{"formula": "CaLaO2 (calcium lanthanum oxide)", "sg": "R-3m, rhombohedral", "xc": "r2SCANh", "formation enthalpy [eV atom⁻¹]": -3.05}
{"formula": "Ho2Rh12As7 (holmium rhodium arsenide)", "sg": "P-3, trigonal", "case": "(3-2-11)-oriented surface", "xc": "r2SCAN meta-GGA", "surface energy [J/m^2]": 1.34}
{"formula": "Ta-Fe-Co compound TaFeCo", "sg": "Imma, orthorhombic", "xc": "r2SCAN meta-GGA", "average energy of a set of vacancies [eV]": 2.13}
{"formula": "Mg4Co7P6", "sg": "Im-3m", "case": "(111) surface", "xc": "r2SCAN meta-GGA", "remark": "on (111), with the saddle 0.10 eV below the gas", "r2SCAN activation energy for CO2 dissociation from the gas phase [eV]": 0.00}
{"formula": "I2 O1 Sn2(11-2) slab", "sg": "C2/m, monoclinic", "xc": "HSE06, as a correction to r2SCAN+rVV10", "ionization potential from the HSE06 hybrid functional [eV]": 5.05}
{"formula": "TaVO5 (tantalum vanadium oxide)", "sg": "P2/c, monoclinic", "xc": "r2SCAN+U+rVV10", "net magnetization [μB per atom]": 0.00}
{"formula": "antiperovskite Ni3InN", "xc": "r2SCAN meta-GGA", "atomic volume [Å³/atom]": 11.3}
{"formula": "Nb-Ir-Zn compound NbIr3Zn2", "sg": "R-3m, rhombohedral", "case": "nonmagnetic calculation", "xc": "r2SCAN meta-GGA", "ρ_calc [g/cm³]": 15.19, "cohesive energy per atom [eV atom⁻¹]": 5.58, "DOS at the Fermi level [per eV per atom]": 0.219}
{"formula": "TlMg3In5Te12 (thallium magnesium indium telluride)", "sg": "C2, monoclinic", "xc": "r2SCAN+rVV10", "modulus of elasticity in shear [GPa]": 14, "Young's modulus (Y) [GPa]": 36}
{"formula": "LiCaB10 (lithium calcium boride)", "sg": "Cmmm, orthorhombic", "xc": "r2SCAN meta-GGA", "modulus of elasticity in shear [GPa]": 84.5, "Young's modulus (Y) [GPa]": 213}
{"formula": "Bi6IrO12 (bismuth iridium oxide)", "sg": "R-3, rhombohedral", "case": "(11-20)-oriented surface", "xc": "r2SCAN meta-GGA", "IP [eV]": 4.60}
{"formula": "NiPtP4", "sg": "P21/c", "xc": "r2SCAN meta-GGA", "modulus of elasticity in shear [GPa]": 126, "Young's modulus (Y) [GPa]": 302}
{"formula": "Ge1 In2 N4 Zn1", "sg": "Pc, monoclinic", "xc": "r2SCAN meta-GGA", "ρ_calc [g/cm³]": 6.59, "energy above the lowest-energy combination of other phases [meV atom⁻¹]": 16, "cohesive energy per atom [eV atom⁻¹]": 3.85}
{"formula": "La-Pt-Au compound LaPt4Au", "sg": "F-43m, cubic", "case": "(100)-oriented surface", "xc": "r2SCAN meta-GGA", "E_vac − EF [eV]": 3.79}
{"formula": "Ge1 Hf1 O6 Sr2(210) slab", "sg": "Fm-3m, cubic", "xc": "r2SCAN meta-GGA", "surface energy [J/m^2]": 1.55}
{"formula": "Sc2TeO6", "sg": "P321", "case": "(01-11) surface", "xc": "r2SCAN meta-GGA", "surface energy [J/m^2]": 1.38}
{"formula": "RbMo2O4 (rubidium molybdenum oxide)", "sg": "P2_1/m, monoclinic", "xc": "HSE06 hybrid DFT", "calculated band gap [eV]": 0.68}
{"formula": "YPa3N4 (yttrium protactinium nitride)", "sg": "P4/nmm, tetragonal", "xc": "r2SCAN meta-GGA", "ρ_calc [g/cm³]": 11.61, "energy above the lowest-energy combination of other phases [meV atom⁻¹]": 14, "cohesive energy per atom [eV atom⁻¹]": 7.12, "DOS at the Fermi level [per eV per atom]": 0.57}
{"formula": "Fe-Al compound Fe2Al3", "sg": "C2/m, monoclinic", "xc": "r2SCAN meta-GGA", "root-mean-square Fermi speed ⟨v_F²⟩^(1/2) [10⁵ m/s]": 2.70, "plasma frequency ωp along a [eV]": 1.90, "plasma frequency along the b axis [eV]": 3.66, "ωp,c [eV]": 2.27}
{"formula": "Ca5Si3", "sg": "P63/mcm", "case": "(30-34) surface", "xc": "r2SCAN meta-GGA", "E_vac − EF [eV]": 2.73}
{"formula": "Al3 Ge2 Li1 Na6 O12", "sg": "P2/m, monoclinic", "xc": "HSE06 hybrid DFT", "calculated band gap [eV]": 5.45}
{"formula": "Mo-Ga-Al compound MoGaAl", "sg": "Cmcm, orthorhombic", "xc": "r2SCAN+rVV10", "ρ_calc [g/cm³]": 7.12, "energy above the lowest-energy combination of other phases [meV atom⁻¹]": 29, "cohesive energy per atom [eV atom⁻¹]": 4.51, "DOS at the Fermi level [per eV per atom]": 0.23}
{"formula": "Mg2HfTe4 (magnesium hafnium telluride)", "sg": "Cmmm, orthorhombic", "xc": "HSE06 hybrid DFT", "calculated minimum direct band gap [eV]": 0.93, "calculated band gap with SOC [eV]": 0.34}
{"formula": "CrSnF7 (chromium tin fluoride)", "sg": "Imma, orthorhombic", "xc": "r2SCAN meta-GGA", "ρ_calc [g/cm³]": 3.74, "energy above the lowest-energy combination of other phases [meV atom⁻¹]": 19, "cohesive energy per atom [eV atom⁻¹]": 4.25}